When orthorhombic NiNb2O6 (Pbcn) is calculated with r²SCAN+U, the density is 5.61 g/cm³ and the energy above competing phases is -41 meV/atom.
When orthorhombic CuHf23N12 (Pmm2) is calculated with DFT (r2SCAN), the density is 13.12 g/cm³, the energy above competing phases is 120 meV/atom, the cohesive energy is 7.02 eV/atom and the states at Fermi level is 0.38 per eV per atom.
When Ba3La8SbF32 (P1) is calculated with PBE0, the density is 5.75 g/cm³ and the energy above competing phases is 66 meV/atom.
When rhombohedral Co3Os4 (R-3m) is calculated with DFT (r2SCAN), the density is 16.37 g/cm³, the energy above competing phases is 439 meV/atom, the cohesive energy is 6.23 eV/atom and the states at Fermi level is 0.88 per eV per atom.